Computed values

We ran PBEsol on NiZnAl2 (P42/mnm) and found that its heat of formation is -0.35 eV/atom. We ran dielectric-dependent PBE0 on an amorphous tantalum pentoxide gate dielectric on 4H-SiC (remark: a learned potential made the glass) and found that its calculated electronic band gap of the insulating layer is 5.68 eV. We ran r2SCAN on monoclinic Cr5Ta3TiV3 (Pm, #6) and found that its volume per atom is 14.0 Å^3/atom. We ran r2SCAN+rVV10 with HSE06 band edges on barium stannate (100) with a titanium(0001) overlayer, fit 2 (remark: this method failed a lab check: a barrier's change between two metals on one substrate) and found that its Schottky barrier to the conduction band is -0.756 eV and its Schottky barrier to the valence band is 3.34 eV. When gold(111)/zinc silicon nitride (120) is calculated with r2SCAN+rVV10 (remark: this method failed a lab check: work of separation), the W_sep is 1.80 J m-2. We ran HSE06 + spin-orbit coupling on In0.1875Ga0.8125N/GaN on Al0.1875Ga0.8125N(0001) and found that its conduction band offset Ec(GaN) − Ec(In0.1875Ga0.8125N) is 0.558 eV, its calculated energy gap of In0.1875Ga0.8125N is 2.39 eV and its calculated energy gap of GaN is 3.25 eV. When strontium sulfide (100)/AlInAs2(100) [zincblende (110)] is calculated with r2SCAN+rVV10, the W_sep is 0.393 J m-2, the shortest interfacial contact distance is 2.37 Å and the interface dipole potential is -1.38 eV. We ran r2SCAN+rVV10 on Co2MnSi(111)/hexagonal zinc sulfide (0001)A [4H polytype] (remark: this method failed a lab check: work of separation) and found that its W_sep is 2.35 J m-2. When Pbcn FeAl3Si2(001) on Fm-3m MgO(100), fit 2 is calculated with r2SCAN+rVV10 with HSE06 band edges (remark: this method failed a lab check: a barrier's change between two metals on one substrate), the Schottky barrier to the conduction band is 2.48 eV and the Schottky barrier to the valence band is 4.21 eV. When Na3OCl(100)/titanium dioxide (100) [P4_2/mnm] is calculated with r2SCAN+rVV10, the W_sep is 1.47 J m-2, the shortest interfacial contact distance is 1.74 Å and the interface dipole potential is -2.29 eV. We ran r2SCAN+rVV10 on YAg(110)/titanium monosilicide (110) and found that its W_sep is 2.50 J m-2, its shortest interfacial contact distance is 2.51 Å and its V_CPD is -0.737 eV. When P-3m1 MgCl2(0001) on Fd-3m Ge(111) is calculated with r2SCAN+rVV10 with HSE06 band edges, the valence band offset Ev(MgCl2) − Ev(Ge) is -4.34 eV and the conduction band offset Ec(MgCl2) − Ec(Ge) is 1.99 eV. We ran r2SCAN on hexagonal B3Ni4Ta4 (P-6m2, #187) and found that its density is 12.60 g/cm3, its E_compound − E_competing phases is 339 meV atom⁻¹, its E_coh per atom is 6.56 eV/atom and its total DOS at the Fermi energy is 0.51 per eV per atom. We ran r2SCAN+rVV10 on silica(001) [P4_12_12]/Sr4As2O(001) and found that its W_sep is 2.91 J m-2, its shortest interfacial contact distance is 2.27 Å and its interface dipole potential is 2.07 eV. We ran r2SCAN on B2 AlSc and found that its bulk elastic modulus is 82 GPa. When hexagonal Be3CaIr2 (P6/mmm, #191) is calculated with PBEsol, the volume per atom is 13.6 Å^3/atom. When P42/mnm IrO2(101) on P42/mnm TiO2(101) is calculated with r2SCAN+rVV10 (remark: this method failed a lab check: work of separation), the W_sep is 3.59 J m-2. When monolayer bismuth oxychloride in contact with tungsten disilicide (110) is calculated with r2SCAN+rVV10 with HSE06 band edges (remark: the sheet didn't stay whole; this method failed a lab check: a barrier's change between two contacts, against spectra), the Schottky barrier to the valence band is 3.98 eV. We ran PBEsol on monoclinic Cu2Te6TiTl2Zr (C2/m, #12) and found that its net spin moment is 0.00 μ_B/atom. We ran r2SCAN+rVV10 with HSE06 band edges on sodium bromide (100) with an YGe3(001) overlayer (remark: this method failed a lab check: a barrier's change between two metals on one substrate) and found that its Schottky barrier to the conduction band is 2.00 eV and its Schottky barrier to the valence band is 3.33 eV. We ran r2SCAN+U on tetragonal BiFeO3 (P4mm, #99) and found that its heat of formation is -1.52 eV/atom. When Pm-3m NdCd(100) on P63mc GaN(11-20) is calculated with r2SCAN+rVV10 (remark: this method failed a lab check: work of separation), the W_sep is 3.14 J m-2. We ran r2SCAN+rVV10 with HSE06 band edges on the germanium(110)/yttrium scandate (001) heterojunction and found that its valence band offset Ev(Ge) − Ev(YScO3) is 3.38 eV and its conduction band offset Ec(Ge) − Ec(YScO3) is -2.25 eV. When the GeAsSe(001)/tungsten trioxide (001) heterojunction is calculated with r2SCAN+rVV10 with HSE06 band edges, the valence band offset Ev(GeAsSe) − Ev(WO3) is 1.77 eV and the conduction band offset Ec(GeAsSe) − Ec(WO3) is 2.38 eV.